First-principles data

formula & space group & system & method & E$_{vac}$ − E$_{CBM}$ [eV] & measured \\
\hline
Bi2Te3 & R-3m & sheet, 1 layer & HSE06@PBE & 4.1 & Bi2Te3 (R-3m): electron affinity 5.2 eV \\